Computed values

Crystal & System & Theory & Remark & Result \\
\hline
reaction Ni(CH2CHCH2)(Cp)* → Ni(cyclo[CCHCHCHCH])(CH2CHCH2)* + H* on Ni/Si-terminated NiSi(111) precovered with 2.6 H per nm² & slab cell with a surface area of 1.16 nm² & optB88-vdW//rev-vdW-DF2 & the same calculation in rev-vdW-DF2 missed its lab check on clean surfaces' barriers; the layer rearranges into a higher form than its reference, and a lower one may exist; any barrier to entering the layer is left out & energy of the activated complex relative to the reactant in the gas phase -0.33 eV \\
SiBrI3(ads) → SiI3(ads) + Br(ads) on hexagonal MoSi2(10-11) (Si termination) & - & RPBE//rev-vdW-DF2 & - & energy of the activated complex relative to the reactant in the gas phase 1.13 eV \\
WBr5(a) → WBr4(a) + Br(a) on Si-terminated t-WSi2(112) predosed to a coverage of 5.6 I atoms/nm² & slab cell with a surface area of 1.24 nm² & r²SCAN+rVV10//rev-vdW-DF2 & the same calculation in rev-vdW-DF2 missed its lab check on clean surfaces' barriers; the layer has a lower arrangement that the search missed; the surface itself rearranges; the layer rearranges into a higher form than its reference, and a lower one may exist; may include a further rebuilding of the surface; any barrier to entering the layer is left out & energy of the activated complex relative to the reactant in the gas phase -0.41 eV \\
reaction Rh(CH2CHCHCH2)(Cp)* → Rh(CH2CHCHCH2)* + (Cp)* on Rh(111) precovered with 10.2 O per nm² & slab cell with a surface area of 1.57 nm² & r²SCAN+rVV10//rev-vdW-DF2 & the same calculation in rev-vdW-DF2 missed its lab check on clean surfaces' barriers; the saddle has no imaginary mode on a rigid slab; the slab's lower magnetic state isn't used & energy of the activated complex relative to the reactant in the gas phase -2.19 eV; transition-state energy relative to that on the clean surface, both referenced to the gas phase 1.10 eV \\
the reaction (CH3)3CNH2* → CH3C(CH2)(CH3)NH2* + H* on Mo(110) precovered with 1.7 C6H6 per nm² & 1.75 nm² cell & optB88-vdW//rev-vdW-DF2 & the same calculation in rev-vdW-DF2 missed its lab check on clean surfaces' barriers; any barrier to entering the layer is left out & energy of the activated complex relative to the reactant in the gas phase -0.57 eV \\
dissociation of adsorbed NH3 into adsorbed NH2 and H on PF3-precovered Ir(111) (2.9 PF3 per nm²) & slab cell with a surface area of 1.03 nm² & rev-vdW-DF2 & this method missed its lab check on clean surfaces' barriers; any barrier to entering the layer is left out & energy of the activated complex relative to the reactant in the gas phase 0.02 eV \\
SiH3N(CH3)2* → SiH2N(CH3)2* + H* over Si-terminated CoSi2(111) in the presence of 3.6 CO per nm² & slab cell with a surface area of 1.12 nm² & RPBE//rev-vdW-DF2 & any barrier to entering the layer is left out & energy of the activated complex relative to the reactant in the gas phase 0.96 eV \\
reaction Ti(N(CH3)2)4* → Ti(N(CH3)2)3* + N(CH3)2* on Si-terminated C54-TiSi2(111) precovered with 7.7 CH3 per nm² & slab cell with a surface area of 1.82 nm² & RPBE//rev-vdW-DF2 & the barrier may be too high, as the path starts above the reactants' lowest state; the surface itself rearranges; the layer rearranges into a higher form than its reference, and a lower one may exist & energy of the activated complex relative to the reactant in the gas phase 4.13 eV \\
reaction Al(CH3)3* → Al(CH3)2* + CH3* on Al/Ni-terminated NiAl(110) precovered with 3.0 (EtCp) per nm² & slab cell with a surface area of 1.64 nm² & rev-vdW-DF2 & this method missed its lab check on clean surfaces' barriers; the saddle has no imaginary mode on a rigid slab; the layer rearranges into a higher form than its reference, and a lower one may exist; any barrier to entering the layer is left out & energy of the activated complex relative to the reactant in the gas phase 0.10 eV \\
the reaction Ru(cod)(CO)3* → Ru(cod)(CO)2* + CO* on Ru(0001) precovered with 7.5 NH per nm² & 1.59 nm² cell, cod: 1,5-cyclooctadiene & RPBE//rev-vdW-DF2 & the layer has a lower arrangement that the search missed & energy of the activated complex relative to the reactant in the gas phase 0.15 eV \\
reaction Cu(dmap)2* → Cu(dmap)* + dmap* on Al-terminated θ-CuAl2(001) precovered with 21.9 Cu per nm² & 1.83 nm² cell, dmap: 1-dimethylamino-2-propoxide & rev-vdW-DF2 & this method missed its lab check on clean surfaces' barriers; the layer has a lower arrangement that the search missed; the saddle has no imaginary mode on a rigid slab; the layer rearranges into a lower form than its reference; the layer is metastable & energy of the activated complex relative to the reactant in the gas phase -3.90 eV \\
the reaction AlH3(N(CH3)3)* → AlH3* + N(CH3)3* on Al-terminated Al3Ta(110) precovered with 7.2 Cl per nm² & 1.4 nm² cell & rev-vdW-DF2 & this method missed its lab check on clean surfaces' barriers; the layer has a lower arrangement that the search missed; the surface itself rearranges; may include a further rebuilding of the surface; further bonds break past the saddle & energy of the activated complex relative to the reactant in the gas phase -0.36 eV; transition-state energy relative to that on the clean surface, both referenced to the gas phase 0.67 eV \\
reaction ScCp3* → ScCp2* + (Cp)* on Al/Sc-terminated Al3Sc(111) precovered with 3.4 C2H5 per nm² & slab cell with a surface area of 2.03 nm² & optB88-vdW//rev-vdW-DF2 & the same calculation in rev-vdW-DF2 missed its lab check on clean surfaces' barriers; the layer rearranges into a higher form than its reference, and a lower one may exist; any barrier to entering the layer is left out; only an estimate, as no saddle converged & energy of the activated complex relative to the reactant in the gas phase -1.13 eV \\
the reaction Co(iPr-dad)2* → Co(iPr-dad)* + iPr-dad* on Co/Si-terminated CoSi(100) precovered with 3.8 I per nm² & 1.56 nm² cell, iPr-dad: 1,4-diisopropyl-1,4-diazabutadiene & r²SCAN+rVV10//rev-vdW-DF2 & the same calculation in rev-vdW-DF2 missed its lab check on clean surfaces' barriers; the barrier may be too high, as the path starts above the reactants' lowest state; the search may have missed a lower arrangement of the layer; a lower path may have been missed; any barrier to entering the layer is left out; DFT didn't follow the whole path; the slab's lower magnetic state isn't used & energy of the activated complex relative to the reactant in the gas phase -0.80 eV \\
reaction AlH3(N(CH3)3)* → AlH2(N(CH3)3)* + H* on Al-terminated Al3Ti(110) precovered with 3.6 N(CH3)2 per nm² & slab cell with a surface area of 1.4 nm² & optB88-vdW//rev-vdW-DF2 & the same calculation in rev-vdW-DF2 missed its lab check on clean surfaces' barriers; the layer rearranges into a higher form than its reference, and a lower one may exist; any barrier to entering the layer is left out & energy of the activated complex relative to the reactant in the gas phase -0.14 eV \\
SiH2Cl2* → SiH2Cl* + Cl* over Si-terminated NbSi2(10-12) in the presence of 7.8 CH3 per nm² & slab cell with a surface area of 1.53 nm² & optB88-vdW//rev-vdW-DF2 & the same calculation in rev-vdW-DF2 missed its lab check on clean surfaces' barriers; the surface itself rearranges; the layer rearranges into a higher form than its reference, and a lower one may exist; may include a further rebuilding of the surface; any barrier to entering the layer is left out & energy of the activated complex relative to the reactant in the gas phase 0.71 eV \\